First-principles data

Within rev-vdW-DF2, CH₂CHCH* on Si-terminated Mo₅Si₃(110) is found to have a shortest bond from adsorbate C to surface Si of 1.86 Å, a shortest bond from adsorbate C to surface Mo of 2.42 Å, a longest C-H bond length within the adsorbate of 1.10 Å and a longest C-C bond length within the adsorbate of 1.50 Å. HCN* on Si-terminated NbSi₂(10-12) was studied in rev-vdW-DF2, where its shortest bond from adsorbate C to surface Si equals 1.87 Å, its shortest bond from adsorbate C to surface Nb equals 2.37 Å, its shortest bond from adsorbate N to surface Si equals 1.82 Å, its shortest bond from adsorbate N to surface Nb equals 2.28 Å, its C-H bond length within the adsorbate equals 1.10 Å and its C-N bond length within the adsorbate equals 1.40 Å. Within rev-vdW-DF2, surface-bound CCN on silicon-terminated tetragonal WSi₂(112) is found to have a shortest bond from adsorbate C to surface Si of 1.89 Å, a shortest bond from adsorbate C to surface W of 2.30 Å, a shortest bond from adsorbate N to surface Si of 1.81 Å, a C-C bond length within the adsorbate of 1.39 Å and a C-N bond length within the adsorbate of 1.27 Å. cyclo[CH(SiCl3)CHCHCHCH] adsorbed on Si-terminated TaSi2(10-12) was studied in rev-vdW-DF2, where its shortest bond from adsorbate C to surface Si equals 1.93 Å, its shortest bond from adsorbate C to surface Ta equals 2.54 Å, its Cl-Si bond length within the adsorbate equals 2.05 Å, its Si-C bond length within the adsorbate equals 1.86 Å and its longest C-C bond length within the adsorbate equals 1.56 Å. CH₃CH₂C* on Si-terminated NiSi₂(111) was studied in rev-vdW-DF2, where its shortest bond from adsorbate C to surface Si equals 1.91 Å, its shortest bond from adsorbate C to surface Ni equals 2.11 Å, its longest C-C bond length within the adsorbate equals 1.53 Å and its longest C-H bond length within the adsorbate equals 1.11 Å. Within rev-vdW-DF2, atomic C adsorbed on Mo/Si-terminated tetragonal MoSi2(110) is found to have a shortest bond from adsorbate C to surface Si of 1.78 Å and a shortest bond from adsorbate C to surface Mo of 2.35 Å. Within rev-vdW-DF2, SiI₃CH₂CHCH₂ adsorbed on Si-terminated PtSi(011) (axes b < a < c) is found to have a shortest bond from adsorbate C to surface Si of 1.94 Å, a shortest bond from adsorbate I to surface Pt of 3.21 Å, a longest C-C bond length within the adsorbate of 1.57 Å, a C-Si bond length within the adsorbate of 1.87 Å and a longest Si-I bond length within the adsorbate of 2.49 Å. CH(ads) on TiSi₂(021) (C49 structure, Si termination, a < c < b) was studied in rev-vdW-DF2, where its shortest bond from adsorbate C to surface Si equals 1.84 Å, its shortest bond from adsorbate C to surface Ti equals 2.41 Å and its C-H bond length within the adsorbate equals 1.10 Å. Within rev-vdW-DF2, CH₃CHNCH₃ on Ni/Si-terminated NiSi(111) is found to have a shortest bond from adsorbate C to surface Si of 1.96 Å, a shortest bond from adsorbate N to surface Si of 1.95 Å, a C-C bond length within the adsorbate of 1.53 Å and a longest C-N bond length within the adsorbate of 1.53 Å. Within rev-vdW-DF2, CH₂* on Si-terminated CoSi₂(111) is found to have a shortest bond from adsorbate C to surface Si of 1.83 Å, a shortest bond from adsorbate C to surface Co of 2.09 Å and a C-H bond length within the adsorbate of 1.10 Å. Within rev-vdW-DF2, cyclo[C(CH₂CH₃)CH₂CH₂CHCH]* on Si-terminated IrSi(011) (lattice axes b < a < c) is found to have a shortest bond from adsorbate C to surface Si of 1.91 Å, a shortest bond from adsorbate C to surface Ir of 2.22 Å and a longest C-C bond length within the adsorbate of 1.57 Å. CCCCC adsorption on Ru/Si-terminated CsCl-type RuSi(110) was studied in rev-vdW-DF2, where its shortest bond from adsorbate C to surface Si equals 1.81 Å, its shortest bond from adsorbate C to surface Ru equals 2.14 Å and its longest C-C bond length within the adsorbate equals 1.33 Å.